DFT results

crystal; case; functional; remark; Bader charge of the reacting Al atom at the transition state [e]; Bader charge of the reacting F atom at the transition state [e]
amorphous Al2O3 with 7.2 OH per nm²; etch step *Al + *OH + HF(g) + H2O(g) → *Al-F + H2O(g) + H2O(g) (HF turning OH into H2O, with H2O as the proton's relay), 1.11 nm² cell; r²SCAN+rVV10; "one patch of a glass that a learned potential made; the surface is metastable, as it has a lower form"; 2.58; -0.80